Calculated properties

HSE06 on r2SCAN+rVV10 geometries gives La-doped antipolar orthorhombic Pbca ZrO2 with 12.5% La on the cation sites and 3.12% charge-compensating O vacancies on the O sites (clamped to the polar phase's (001) plane at 0% biaxial strain, in its own lowest orientation, one quasi-random Zr28La4O62 cell) (remark: not checked against measurements; the polar phase is strongly distorted) a ΔE_HOMO relative to the polar Pca2_1 film, aligned at the anions of -0.03 eV and a conduction band minimum relative to that of the polar Pca21 film (aligned at the anions) of -0.05 eV. B3LYP-D4/C-PCM with no outer waters predicts that [Au(NO3)(OH)(H2O)2]+ (solvent: water) (square planar, singlet, ligand bound by 1 O; ligand, in any protonation state: nitrate) has a maximum harmonic vibrational wavenumber of 3740 cm-1. rev-vdW-DF2 predicts that the band of the C-C stretch of CH3 bonded to C (2 modes per cell) at the reacting site after the step O-H* + AlEt3 → O-AlEt2* + C2H6 on (-111) facet of monoclinic HfO2 hydroxylated to 2.3 terminal and 2.3 bridging OH sites per nm² (1.3 nm² cell) (remark: the product may have lower forms) has an average bond length for the stretching mode of 1.538 Å. r2SCAN on r2SCAN+rVV10 geometries predicts that a surface Pd atom (bonded to 9 Pd, and to C of the adsorbate; level with the adsorbate-free surface's top heavy atom; Pd-Pd 2.67 to 2.89 Å, Pd-adsorbate C 2.07 Å) beside intact adsorbed Ru(EtCp)2 on Pd(111) (clean surface) (coverage 0.95 per nm²) (remark: partly dissociated, with a bond stretched by over 18%) has a ground-state Bader charge of Pd of 0.09 e and a Q_Bader of Pd (final state, incl. core-hole charge) of 0.24 e.